Simulation summary

When Gd₂Ti₂O₇ pyrochlore (ion: H, by: interstitial, directions: 3) is calculated with r2SCAN (on a learned potential's structures, which DFT didn't relax again where its forces were small, with any size correction from that potential's own relaxations), the 3D migration barrier of interstitial H is 0.44 eV.